Simulation summary

[HSE06] (110) Au4Cu surface (space group I4/mmm), 8.1 Å thick film: work function φ = 4.81 eV
[PBEsol] Mg2AlBiO6 (space group R3): computed width of the largest electronic gap close to EF = 3.343 eV, computed highest occupied to lowest unoccupied eigenvalue gap = 1.612 eV
[PBEsol] (101) ZrTa2Fe3 surface (space group P4/mmm), 11.6 Å thick film: net spin moment = 0.19 Bohr magnetons per atom
[r²SCAN] MoRu4Al3 (space group I4/mmm), Cu substituting for Ru, 1 in 16: electronic density of states near the Fermi level (within about 0.4 eV) = 0.298 states/eV per atom
[AM05] BaCoSi (space group P4/nmm), neutral Ba interstitial, 24-site supercell: electronic density of states near the Fermi level (within about 0.4 eV) = 0.760 states/eV per atom, maximum local spin moment = 0.000 Bohr magnetons
[optPBE-vdW] monoclinic Pt3Si: electronic density of states near the Fermi level (within about 0.4 eV) = 0.333 states/eV per atom
[PBEsol+DMFT] Sr2TaNbO6 (space group P4/mmm), neutral vacant O site (next to 1 Nb and 1 Ta), 30-site supercell: max. long-lived d moment (PM state) = 0.325 Bohr magnetons, largest instantaneous d-shell magnetic moment = 1.640 Bohr magnetons
[SevenNet-0 (machine-learned potential)] Fe3Al2B2 (space group Cmmm) (remark: without LO-TO splitting): highest Γ-point phonon frequency = 853 1/cm
[r2SCAN+D3(BJ)] Ta2PdS6 (space group C2/m), C incorporated on the S sublattice (site 3 of 3), 1 out of 18: electronic density of states near the Fermi level (within about 0.4 eV) = 0.205 states/eV per atom
[r²SCAN] Cd3SSeTe (space group Pm): computed width of the largest electronic gap close to EF = 0.819 eV, computed highest occupied to lowest unoccupied eigenvalue gap = 0.819 eV
[PBEsol] (100) Ta2WTiC4 surface (space group I-4m2), 4.4 Å thick film (remark: doubtful): work function φ = 3.51 eV
[r²SCAN] Ag4Cu (space group C2/m), neutral N interstitial defect, 30-site supercell: maximum atomic displacement in the host lattice = 0.221 Å
[r²SCAN] TaVCo10Cu4 (space group Cmmm) (remark: doubtful): average volume per atom = 11.6 A^3/atom
[PBEsol] La6NSe3S2 (space group C2/m): bulk modulus K = 85 GPa
[r2SCAN+SOC] ZrPd2Au (space group I4/mmm), (100) surface, 8.1 Å film: work function φ = 4.27 eV
[LDA] YBiO3 (space group R-3) (remark: doubtful: it includes the strain energy of another functional's geometry): E_f = -2.70 eV/atom
[LDA] (001) ZrGa2Al3 surface (space group C2/c), 15.6 Å thick film: work function φ = 4.06 eV
[MS-PBEl] In6NP3As2 (space group Cm) (remark: doubtful: it includes the strain energy of another functional's geometry): E_f = -0.06 eV/atom
[PET-MAD-S 1.6 (machine-learned potential)] FrCs2NbO4 (space group I-42m): average volume per atom = 26.3 A^3/atom
[PBEsol] MgY2ScC (space group P4/mmm), Cd incorporated on the Sc sublattice, 1 out of 6: electronic density of states near the Fermi level (within about 0.4 eV) = 0.852 states/eV per atom
[r2SCAN+D3(BJ)-ATM] Sc2BiO (space group P4/nmm), neutral O vacancy, 32-atom cell, from the pure elements: formation enthalpy = 6.13 eV
[r²SCAN] Sr2VPO7 (space group Cm): lattice parameter a = 7.415 Å, lattice constant b = 9.677 Å, length of lattice vector c = 4.862 Å
[WC] LiBa4Bi3O12 (space group Im-3m) (remark: doubtful: it includes the strain energy of another functional's geometry): E_f = -1.86 eV/atom
[PBEsol] YTi2Rh3 (space group P4/mmm) (remark: without LO-TO splitting): highest Γ-point phonon frequency = 279 1/cm